With LDA on PBEsol geometries, we obtain for Pt randomly substituted for Ti in TiSi$_{2}$ (titanium silicide) (Fddd) (2.9 defects per 100 lattice sites, i.e. 9% of the Ti sublattice) a density of states at the Fermi level of 0.34 states/(eV atom).

Calculations on a defect pair of a nitrogen atom occupying an oxygen lattice site and interstitial copper ($\mathrm{N_{O}}$–$\mathrm{Cu_{i}}$) in monoclinic HfO$_{2}$ (P2$_{1}$/c) (charge +2, on the O site with 3 Hf at 2.04 to 2.14 Å, atom: Hf with 6 O at 2.04 to 2.22 Å, 1 N at 2.16 Å and 1 Cu at 2.56 Å, 2.2 Å from the defect) with PBEsol ΔSCF on r²SCAN geometries (remark: such values missed their lab check, which had only other elements; the frozen core may make Hf's shifts 10 to 20% too large) yield a core-level Hf 4f binding-energy shift (relative to the perfect crystal) of 0.10 eV.

Calculations on Be interstitial in a-W$_{36}$Si$_{14}$N$_{50}$ (geometry-optimized from the largest cavities, site average) with RPBE on r²SCAN geometries (remark: not checked against measurements; a learned potential made the glass) yield a solution energy (against bulk Be) of -0.67 eV.

Calculations on the decomposition of chemisorbed or physisorbed SiCl2CH3 to surface-bound SiClCH3 and Cl on Co/Si-terminated CoSi2(110) with harmonic transition-state theory on r²SCAN+rVV10//rev-vdW-DF2 (remark: the same calculation in rev-vdW-DF2 missed its lab check on barriers) yield a log10 of the forward rate constant in s⁻¹ (200 °C) of 10.2, a log10 of the forward rate constant in s⁻¹ (300 °C) of 10.5, a log10 of the forward rate constant in s⁻¹ (400 °C) of 10.8 and a log10 of the backward rate constant in s⁻¹ (300 °C, per site at unit coverages) of 9.9.

Calculations on GaN in the flat-layer P6_3/mmc-type hexagonal structure (planarity imposed), with Mg on 8.33% and Hf on 8.33% of cation sites (lattice-matched in plane to wurtzite (0001), biaxially strained by 0%, one SQS supercell (Ga$_{40}$Mg$_{4}$Hf$_{4}$N$_{48}$)) with PBEsol (remark: not checked against measurements) yield an energy relative to the wurtzite film of 417.6 meV per formula unit.

Calculations on I on As's site in luzonite Ga3AlAs4 (P-43m) (an ordered alloy) with DD-RSH-CAM yield a transition level above valence band (+2/0) of 1.47 eV and a transition level below conduction band (+2/0) of 0.42 eV.

Calculations on an osmium atom occupying a germanium lattice site ($\mathrm{Os_{Ge}}$) in tetragonal GeO$_{2}$ (charge 0, spin 1, about D2h symmetry, nucleus: Ge with 6 O at 1.86 to 1.93 Å, 2.93 Å from the atom with the most spin, mean of 2 alike) with HSE06 (remark: the isotropic part lacks core polarization) yield an isotropic ⁷³Ge hyperfine coupling a of 4.22 MHz and an axial ⁷³Ge hyperfine coupling b (A∥ = a + 2b) of 0.08 MHz.

With r²SCAN + T-matrix and Boltzmann transport, we obtain for Gd on Zn's site in ZnInGaO4 (R3m) (ordered model, charge +1, no free-carrier scattering, 1e20 defects/cm³) (remark: this method missed its lab check on dopants that give free carriers; the defect's scattering is probably a little low; the real, disordered material conducts heat much less well) a mean phonon-defect scattering rate (0.5 THz) of 0.12 ns⁻¹, a mean phonon-defect scattering rate (1 THz) of 2.9 ns⁻¹, a mean phonon-defect scattering rate (1.5 THz) of 46 ns⁻¹, a mean phonon-defect scattering rate (2 THz) of 160 ns⁻¹, a mean phonon-defect scattering rate (3 THz) of 69 ns⁻¹ and a mean phonon-defect scattering rate (4 THz) of 51 ns⁻¹.

Calculations on a Si atom (bonded to 2 Si at 2.35 to 2.41 Å and 1 Ge at 2.40 Å; 2.1 Å from the defect's centre; 6.2 Å into the Si0.5Ge0.5 from the interface) at a Ge vacancy (charge -1; spin moment 1 μB; 4.9 Å into the Si0.5Ge0.5 from the interface) in a stack of commensurately grown Si$_{0.5}$Ge$_{0.5}$ on the (001) surface of silicon with r²SCAN ΔSCF on HSE06 geometries (remark: atoms' shifts narrowly missed their lab check; one small model of the interface; the mean of any spin-split line; includes a move of the unpaired electrons, which photoemission may not show; the frozen core made Si's shifts 12% too large in test molecules) yield a core-level Si 2p binding-energy shift (relative to the mean line inside the Si0.5Ge0.5 without the defect) of -0.80 eV.

Calculations on wurtzite-type ZnO with cobalt substituted on 4.17% of the cation sites (cell and ions relaxed to zero stress, single Zn$_{46}$Co$_{2}$O$_{48}$ SQS cell) with HSE06 (remark: not checked against measurements) yield a longitudinal sound speed along c at open circuit of 6.45 km/s.

Calculations on the gas-phase ligand exchange VOCl3 + SiH(CH3)3 → VH(O)Cl2 + SiCl(CH3)3 with ωB97X-D3(BJ) yield a V-Cl distance (reacting bond in the first reactant) of 2.12 Å, a V-Cl Mayer bond order (reacting bond in the first reactant) of 1.12, a Hirshfeld charge on the V in the first reactant of 0.45 e, a Si-H distance (reacting bond in the second reactant) of 1.49 Å, a Si-H Mayer bond order (reacting bond in the second reactant) of 0.94 and a Hirshfeld charge on the Si in the second reactant of 0.36 e.

With r²SCAN+rVV10, we obtain for one H2 molecule in amorphous-phase Y$_{2}$O$_{3}$ (at one cell's bottleneck, in a ring of 3 Y and 3 O atoms, centred 1.68 Å from the nearest atom of the undisturbed glass, closest contact H to O 1.62 Å, at the transition state) (remark: a learned potential made the glass; bonds of the glass change; for the intact gas, which may also react with the glass; counted from a lower form of the glass; a lower path may be missing) a Bader charge of the molecule of -0.09 e, a bond length in the molecule of 0.777 Å, a largest displacement of an atom of the glass of 0.84 Å and a strain energy of the glass of 0.70 eV.

Calculations on TS1 for Zr-O cleavage of Zr(OH)$_{3}$-OZr(OH)$_{3}$ (ZrO$_{2}$ cluster model) by aqueous F⁻ (no further explicit waters, etchant at 1 mol/L, a path on which the metal first binds the new group; at this point: Zr-F forms) with ωB97M-V/SMD//B3LYP-D4 yield a Zr-O Wiberg bond order (bond to the leaving group) of 0.89, an intrinsic atomic orbital charge on the central Zr of 1.80 e, an intrinsic atomic orbital charge on the leaving O of -0.86 e and a Zr-F Wiberg bond order (forming bond) of 0.05.

With r²SCAN, we obtain for Au segregant at the Ta-terminated Cu(111)/WC-type TaN(0001) coincidence interface (A = 0.66 nm² per solute, coincidence lattice of 4:3 surface meshes, azimuthal rotation 30°, TaN strained by -0.6% and -0.6%) (remark: not checked against measurements; an idealized interface, with no sites tried inside the TaN; the host has moments that may be an artifact; the conductor would break within itself first) a free-surface segregation energy from a substitutional site in bulk Cu (negative if bound) (solute on the TaN fracture surface) of -1.04 eV.

Calculations on gaseous SiCl(OEt) (name: chloro(ethoxo)silicon) with binary-encounter-Bethe (BEB) theory on G0W0 levels//ωB97X-D3(BJ) (remark: not checked against measurements) yield a total electron-impact ionization cross section at 10 eV of 0.0353 Å², a total electron-impact ionization cross section at 12 eV of 0.456 Å², a total electron-impact ionization cross section at 15 eV of 2.01 Å², a total electron-impact ionization cross section at 20 eV of 5.21 Å², a total electron-impact ionization cross section at 30 eV of 9.73 Å² and a total electron-impact ionization cross section at 50 eV of 13.3 Å².

With HSE06, we obtain for a defect pair of a strontium atom occupying a zirconium lattice site and the oxygen vacancy ($\mathrm{Sr_{Zr}}$–$\mathrm{V_{O}}$) in monoclinic ZrO$_{2}$ (charge +1, spin 1/2, on the O site with 3 Zr at a mean 2.09 Å, about C1 symmetry, nucleus: O with 3 Zr at 2.10 to 2.19 Å, 1 O at 2.24 Å and 1 Sr at 2.40 Å, 2.24 Å from the atom with the most spin) (remark: this charge is never the stable one) an isotropic ¹⁷O hyperfine coupling a of -32.8 MHz, an axial ¹⁷O hyperfine coupling b (A∥ = a + 2b) of -33.5 MHz, a quadrupole coupling eQVzz/h of ¹⁷O of -2.50 MHz, a field-gradient asymmetry η of 0.53, a net spin on the atom (in its Voronoi cell) of 0.196 electrons and a net s spin on the atom (in its PAW sphere) of 0.005 electrons.